First-principles data

| crystal | system | functional | remark | infrared intensity (per cell, field normal to the surface) [km/mol] |
|---|---|---|---|---|
| hydroxylated α-cristobalite SiO2(101) (single silanols, 4.9 OH/nm²) | band of the Si-O stretch of OH bonded to Si (the higher in wavenumber of 2 such; one mode per cell) at the reacting site after the step Zn-O-H* + Hf(NMe2)4 → Zn-O-Hf(NMe2)3* + HNMe2 (earlier: ZnMe2 binds at O-H and loses Me as CH4, then H2O replaces the grafted group's Me with OH, releasing CH4), in-plane cell area of 1.6 nm² | PBEsol | not checked against measurements; the product may have lower forms | 15 |